Simulation summary

β-N4Si3 [P63/m], phosphorus atom occupying a silicon lattice site adjacent to the hydrogen interstitial (P_{Si}–H_{i}), charge state 0 | r2SCAN meta-GGA | Bader charge of N (mean over 3 atoms 1.7 Å from the defect's centre) -2.20 e | Bader charge of N (one atom 2.1 Å from the defect's centre) -2.01 e | Bader charge of Si (mean over 2 atoms 2.8 Å from the defect's centre) 3.08 e | Bader charge of Si (mean over 2 atoms 3.0 Å from the defect's centre) 3.08 e | Bader charge of Si (mean over 2 atoms 3.1 Å from the defect's centre) 3.08 e | Bader charge of Si (one atom 3.2 Å from the defect's centre) 3.09 e